First-principles data

NbTiBa$_2$O$_6$ [P4/mmm] / MACE-MPA-0 (machine-learned potential) / G$_{VRH}$: 87.55 GPa / VRH-averaged elastic modulus E: 221.7 GPa / c$_{11}$: 285.7 GPa / c$_{12}$: 96.83 GPa / c$_{13}$: 98.67 GPa / c$_{33}$: 262.9 GPa
Hf$_2$Si$_3$C$_5$ [I-4m2] / MACE-MPA-0 (machine-learned potential) / G$_{VRH}$: 46.18 GPa / VRH-averaged elastic modulus E: 127.5 GPa / c$_{11}$: 322.7 GPa / c$_{12}$: 59.26 GPa / c$_{13}$: 146.4 GPa / c$_{33}$: 253.9 GPa